Simulation summary

According to PBEsol, FeCaTeO$_6$ [P312, no. 149] has a theoretical ε(lowest unoccupied) − ε(highest occupied) of 0.000 eV.

At the HSE06 level, Mg6NiO8 [Fm-3m] shows a polycrystalline shear modulus in the Voigt-Reuss-Hill approximation of 115.3 GPa, a polycrystalline Young's modulus (Hill) of 277.8 GPa, a C11 of 294.6 GPa, a C12 of 87.42 GPa, a C44 of 123.9 GPa and a Voigt-Reuss-Hill Poisson ratio ν$_{VRH}$ of 0.204.

At the HSE06 level, Al$_4$Ag$_3$Ni$_5$Ti$_4$ [P$\bar{4}$3m, no. 215] (remark: doubtful) shows a ΔE$_{mix}$ vs. Fm$\bar{3}$m TiAg$_2$Al and Fm$\bar{3}$m TiNi$_2$Al of 56.66 meV/atom.

At the r2SCAN level, P on the Te site (PTe) (site 3 of 4) in ZnCd$_5$S$_2$Te$_4$ [P1, no. 1] (1 of 8 replaced) shows an energy of substitution of 1.53 eV.